Computed values

GeO2Sn (P4/nmm, No. 129), +4.5% biaxial strain in the (001) plane; r²SCAN+rVV10; energy relative to the unstrained cell 38.42 meV/atom; mean in-plane stress, positive in tension 8.395 GPa
Cd4SSeTe2 (P3m1, No. 156), +2% uniaxial strain along [0001]; MACE-MPA-0 (machine-learned potential); energy relative to the unstrained cell 2.036 meV/atom; uniaxial stress, positive in tension 1.015 GPa
MgO4SnZn2 (P-42m, No. 111), -0.8% uniaxial strain along [001]; DFT-PBEsol; energy relative to the unstrained cell 0.173 meV/atom; uniaxial stress, positive in tension -0.428 GPa
α-rhombohedral B, -1.6% biaxial strain in the (10-10) plane; PET-MAD-S 1.6 (machine-learned potential); energy relative to the unstrained cell 5.785 meV/atom; mean in-plane stress, positive in tension -8.198 GPa
Si7Sn (P-43m, No. 215), +0.5% biaxial strain in the (001) plane; DFT-PBE; energy relative to the unstrained cell 0.494 meV/atom; mean in-plane stress, positive in tension 0.719 GPa
Si4Sn (Cm, No. 8), -2.4% biaxial strain in the (001) plane; MACE-MPA-0 (machine-learned potential); energy relative to the unstrained cell 12.37 meV/atom; mean in-plane stress, positive in tension -3.574 GPa
BaMnO3 (R3m, No. 160), +4.5% biaxial strain in the (0001) plane; PET-OMat-S (machine-learned potential); energy relative to the unstrained cell 35.65 meV/atom; mean in-plane stress, positive in tension 8.462 GPa
GeRu5Si2 (P2/m, No. 10), -3% biaxial strain in the (100) plane; MACE-MPA-0 (machine-learned potential); energy relative to the unstrained cell 30.09 meV/atom; mean in-plane stress, positive in tension -12.05 GPa
HfO7TiY2 (Cm, No. 8), -3% biaxial strain in the (010) plane; SevenNet-l3i5+D3(BJ) (machine-learned potential); energy relative to the unstrained cell 13.16 meV/atom; mean in-plane stress, positive in tension -4.495 GPa
O6RuSnSr2 (I4/m, No. 87), +1.2% uniaxial strain along [100]; MACE-MPA-0 (machine-learned potential) (remark: not the ground state); energy relative to the unstrained cell 0.870 meV/atom; uniaxial stress, positive in tension 1.747 GPa
c-BP, +3% biaxial strain in the (001) plane; SCAN; energy relative to the unstrained cell 25.20 meV/atom; mean in-plane stress, positive in tension 11.16 GPa
Co4Fe3Pd4Pt (Pmm2, No. 25), -2.25% biaxial strain in the (010) plane, other dimensions held; EAM (force field); energy relative to the unstrained cell 16.32 meV/atom; mean in-plane stress, positive in tension -9.439 GPa